Benchmark for Tb3CuGeSe7 (P63)

Density: calculated: HSE 6.9 g/cm³; r²SCAN 6.87 g/cm³ | expt.: 6.985 g/cm³ (hexagonal, calculated from X-ray cell)